Simulation summary

C4H4ClN3 in P21/c; hybrid DFT (HSE06); computed band gap 4.61 eV
MgPuI6 in P-31m; r²SCAN+rVV10; magnetic moment per atom 0.00 μ_B/atom
Y₅Pd₂In in I4/mcm, #140; DFT (r2SCAN); resistivity–mean free path product along the worst axis 27.3 ×10⁻¹⁶ Ω m²; spin polarization P of the electric current -7 %
NbVCrMn in F4̄3m, #216; DFT (r2SCAN); formation energy 0.02 eV per atom
Ta3CrAl2C in Fd-3m; DFT (r2SCAN); m(Ta) -0.09 μB; m(Cr) 2.31 μB; m(C) -0.04 μB
CaSeO₄·2H₂O in C2/c, #15; r²SCAN+rVV10; number of electrons in occupied 1s states per H atom 0.4; centroid of the occupied H 1s PDOS (E_VBM = 0) -5.97 eV; number of electrons in occupied 4p states per Se atom 1.4; centroid of the occupied Se 4p PDOS (E_VBM = 0) -4.90 eV; number of electrons in occupied 2p states per O atom 5.0; centroid of the occupied O 2p PDOS (E_VBM = 0) -2.10 eV
C₈H₆Br₃NO in Pca2₁, #29; r²SCAN+rVV10; nearest-neighbour H–N distance 1.02 Å; nearest-neighbour C–H distance 1.08 Å; nearest-neighbour C–O distance 1.22 Å; distance between nearest carbon atoms 1.39 Å; nearest-neighbour C–Br distance 1.94 Å
LaCoRhP₂ in I4̄m2, #119; DFT (r2SCAN); electric field gradient (EFG) Vzz at lanthanum nuclei -1.31 ×10²¹ V/m²; quadrupole asymmetry parameter for lanthanum 0.06; modulus of the lanthanum nuclear quadrupole coupling e²Qq/h 6.50 MHz; frequency of the uppermost La NQR line 1.39 MHz; electric field gradient (EFG) Vzz at cobalt nuclei 0.54 ×10²¹ V/m²; quadrupole asymmetry parameter for cobalt 0.03
Nb₂Fe₃Cu in P6₃/mmc, #194; DFT (r2SCAN); unscreened plasma energy of the conduction electrons 2.50 eV; lowest principal unscreened plasma frequency 2.08 eV; ħω of the lowest plasmon 18.77 eV; plasmonic quality factor −ε1/ε2 at 633 nm 0.16; αs (opaque sample) 35 %; visible transmittance T_vis at a film thickness of 10 nm 15 %
Hf2Pt3 in Cmcm; DFT (r2SCAN); nearest-neighbour Hf–Pt distance 2.73 Å
Rb₃Ag₂F₉ in P3̄m1, #164; DFT (r2SCAN); effective mass of electrons 2.30 m_0
CdS in P6₃mc, #186; r²SCAN+rVV10; n-type DOS effective mass 0.16 m_0; effective DOS Nc (T = 300 K) 1.6e+18 cm^-3; gap to the next-higher conduction band 0.79 eV; hole eff. mass 1.2 m_0; density of states effective mass of holes 2.1 m_0; VB effective density of states at 300 K 7.4e+19 cm^-3; vs experiment: CdS (wurtzite, P63mc): hole mass = 0.8 m_e
Ba2Zn4Ga3Ge in P-4m2; DFT (r2SCAN); density of states at the Fermi level 0.45 per eV per atom
CePaSi2O8 in I-4m2; DFT (r2SCAN); formation energy -3.46 eV per atom
BaZnSn in P6₃/mmc, #194; DFT (r2SCAN); formation energy -0.63 eV per atom
Ac₄NiAl₃O₁₂ in I4/mmm, #139; r²SCAN+U; average net Bader charge per Ni atom 1.47 e; average net Bader charge per Al atom 2.59 e; average net Bader charge per Ac atom 2.28 e; average net Bader charge per O atom -1.53 e